First-principles data

We ran GFN1-xTB (tight binding) on In4AsN3 (P-43m, #215) (uniaxial strain ∥ [111]: +1.5%) (remark: without LO-TO splitting) and found that its highest Γ-point phonon frequency is 413 cm⁻¹.
When InAlNSb (P3m1, #156) is calculated with PET-MAD-S 1.6 (machine-learned potential), the incompressibility is 71 GPa.
When Si4GeSn3 (Cm, #8) (biaxially strained by +1.2% in the (001) plane) is calculated with DFT-r2SCAN, the mean density of states in a window of roughly ±0.2 eV centred on EF is 0.015 states/eV per atom, the strain energy per atom is 2.675 meV per atom and the half-trace of the in-plane stress tensor (compression negative) is 1.371 GPa.
When Ca2VNbO6 (P4/mmm) is calculated with DFT-PBE, the ρ_calc is 4.354 g/cc, the mean nearest-neighbour (NN) spacing is 2.095 Å, the lattice parameter a is 3.933 Å, the unit-cell parameter c is 7.889 Å and the V-site bond length averaged over the 6 nearest neighbours is 1.966 Å.
We ran rev-vdW-DF2 on W2V2S5Te3 (Cm, #8) (biaxially strained by -1.2% in the (100) plane) (remark: doubtful) and found that its mean density of states in a window of roughly ±0.4 eV centred on EF is 0.474 states/eV per atom.
When the Ta-Nb compound Ta5Nb (P2/m, #10) (uniaxial strain ∥ [001]: -2.4%) is calculated with DFT-PBEsol, the electronic density of states at the Fermi level N(EF) is 1.316 states/eV per atom, the strain energy per atom is 6.472 meV per atom and the uniaxial stress (tension positive) is -4.341 GPa.
Measurements on unstrained ZnS (sphalerite, F-43m) find a band gap of 3.6 eV (at Γ). When 10H-zinc sulfide (uniaxial strain ∥ [0001]: +3%) is calculated with DFT (LDA), the calculated minimum direct band gap is 2.175 eV.
When a sheet of WVS4 (+1.6% biaxial strain in its plane) is calculated with DFT-r2SCAN, the lowest ω_opt(Γ) (< 0 if imaginary) is 149.0 cm⁻¹.
We ran PET-MAD-S 1.6 (machine-learned potential) on tantalum ruthenium nitride (TaRuN2) (P3m1, #156) and found that its shear modulus (VRH average) is 29.13 GPa, its VRH Young's modulus is 83.79 GPa, its elastic stiffness constant C11 is 330.1 GPa, its elastic stiffness constant C12 is 203.7 GPa, its elastic stiffness constant C13 is 170.0 GPa and its elastic stiffness constant C33 is 295.6 GPa.
When a 2D sheet of arsenic (As) (in-plane uniaxial ε = +3%, ⊥ shortest lattice translation, other dimensions kept constant) is calculated with revTPSS, the IP is 4.62 eV.
We ran DFT-PBE on Zn2SnSiO6 (R3, #146) (biaxially strained by +2.4% in the (0001) plane) and found that its volume per atom is 11.0 Å³/atom.
We ran DFT-PBEsol on the La-Sn compound La5Sn3 (P63/mcm, #193) (biaxially strained by +2% in the (10-10) plane) and found that its calculated energy gap is 0.00 eV.